First-principles data

With r2SCAN+rVV10, we obtain for a substrate-free (100) film of beta-Ga₂O₃ (C2/m) made up of 3 cationic layers (indices based on a 12.2 × 3.0 × 5.8 Å unit cell, bare surfaces) (remark: not checked against measurements) a surface stress σs parallel to the 3.04 Å side of the cell (+ tensile, − compressive) of 2.33 N/m, a surface stress perpendicular to the 3.04 Å cell edge (tensile positive) of 2.72 N/m and an abs. shear surface stress (along the 3.04 Å cell axis) of 0.00 N/m.